First-principles data

Sr2FeO3Cl (P4/nmm); PBEsol; net magnetization: 0.62 μ_B/atom